[r2SCAN meta-GGA] amorphous Ta45Hf33Al22 oxide (remark: a learned potential made the glass): static dielectric constant ε0 = 16.0
[r2SCAN meta-GGA] amorphous aluminum hafnium zirconium oxynitride (Al₀.₃₇Hf₀.₃₂Zr₀.₃₁O₁.₁₄₆N₀.₄₄₆) (remark: a learned potential made the glass): static dielectric constant ε0 = 19.0
[r2SCAN meta-GGA] amorphous zinc gallium indium oxide (Ga/(Zn+Ga+In) = 0.36, In/(Zn+Ga+In) = 0.12) (remark: a learned potential made the glass): static dielectric constant ε0 = 13.2
[r2SCAN meta-GGA] amorphous Si₀.₉₄Al₀.₀₆Ox (remark: a learned potential made the glass): static dielectric constant ε0 = 3.98
[r2SCAN meta-GGA] amorphous aluminum silicon barium oxynitride (Al₀.₆₂Si₀.₃Ba₀.₀₈O₀.₉₀₈N₀.₄₆₈) (remark: a learned potential made the glass): static dielectric constant ε0 = 8.86
[r2SCAN meta-GGA] amorphous Hf₀.₇₁Al₀.₁₆Ta₀.₀₈Zr₀.₀₅Ox (remark: a learned potential made the glass): static dielectric constant ε0 = 17.8
[r2SCAN meta-GGA] amorphous Te₀.₄₅Se₀.₂₄Ge₀.₂₂Sb₀.₀₉ (remark: a learned potential made the glass): static dielectric constant ε0 = 21.9
[r2SCAN meta-GGA] amorphous Sn₀.₆Ga₀.₂₁Al₀.₁₉Ox (remark: a learned potential made the glass): static dielectric constant ε0 = 13.6